Computed values

r2SCAN predicts that SnPb₄Se₅ (R3̄m, rhombohedral) has a calculated band gap of 0.42 eV.
r2SCAN gives Sr₂RuS₄ (I4/mmm, tetragonal) (2 GPa) a change in cell volume of -2.571 %.